{"formula": "(101)-oriented alpha-cristobalite SiO2 with 4.9 Q3 Si-OH surface sites per nm²", "case": "band of the O-H stretch of weakly hydrogen-bonded OH bonded to B (one mode per cell) at the reacting site before the step B-O-H* + Hf(NMe2)4 → B-O-Hf(NMe2)3* + HNMe2 (earlier: BCl3 binds at O-H and loses Cl as HCl, then H2O replaces the grafted group's Cl with OH, releasing HCl (twice)), 1.6 nm² cell", "xc": "rev-vdW-DF2", "mean bond length ⟨r⟩ of the stretching bonds [angstrom]": 0.978}